Pb3SnTe4 (P4/mmm), biaxially strained by -1.2% in the (001) plane
functional: PBE
harmonic average of the effective mass of holes over crystal directions: 0.080 m0
E(ε) − E(0): 3.791 meV atom⁻¹
average in-plane stress (σ_xx + σ_yy)/2 (tensile > 0): -1.494 GPa

InAu7O4 (C2/m)
functional: PBE
remark: doubtful
harmonic average of the effective mass of holes over crystal directions: 1.032 m0

BaSnO2 (P4mm)
functional: optB88-vdW
harmonic average of the effective mass of holes over crystal directions: 0.986 m0
arithmetic mean of the Voigt and Reuss shear moduli: 18.84 GPa
Young's modulus (Voigt–Reuss–Hill average): 50.56 GPa
second-order elastic constant C11: 86.51 GPa
second-order elastic constant C12: 77.63 GPa

Ba2AlTaO6 (barium aluminum tantalate) (P4/mmm)
functional: PBEsol
remark: doubtful
harmonic average of the effective mass of holes over crystal directions: 1.353 m0

Sr2ZrO4 (Pbam), biaxially strained by +1% in the (010) plane
functional: PBE
harmonic average of the effective mass of holes over crystal directions: 1.367 m0
E(ε) − E(0): 1.564 meV atom⁻¹
average in-plane stress (σ_xx + σ_yy)/2 (tensile > 0): 1.762 GPa

AgTaO3 (silver tantalate) (R-3c), ε_[0001] = -0.75%, uniaxial
functional: revTPSS
harmonic average of the effective mass of holes over crystal directions: 1.837 m0
E(ε) − E(0): 0.403 meV atom⁻¹
σ (uniaxial, tension positive): -1.193 GPa

MgCdSn2O6 (R3), +3.6% shear deformation between [11-20] and [0001]
functional: PBE
remark: doubtful
harmonic average of the effective mass of holes over crystal directions: 2.399 m0

Zn3SeTe2 (P3m1)
functional: r2SCAN+rVV10
harmonic average of the effective mass of holes over crystal directions: 0.295 m0

HfTi3O8 (P2), biaxially strained by +3% in the (001) plane
functional: PBEsol
harmonic average of the effective mass of holes over crystal directions: 1.603 m0
E(ε) − E(0): 18.22 meV atom⁻¹
average in-plane stress (σ_xx + σ_yy)/2 (tensile > 0): 9.015 GPa

PbFCl-type BaFI
functional: r2SCAN
remark: doubtful
harmonic average of the effective mass of holes over crystal directions: 1.020 m0

WMoSe4 (P-6m2), biaxially strained by -1% in the (0001) plane
functional: GLLB-SC
harmonic average of the effective mass of holes over crystal directions: 0.950 m0

GeSi2O6 (C222), (100)-plane biaxial strain: +2%, cell clamped out of plane
functional: PBEsol
remark: doubtful
harmonic average of the effective mass of holes over crystal directions: 2.904 m0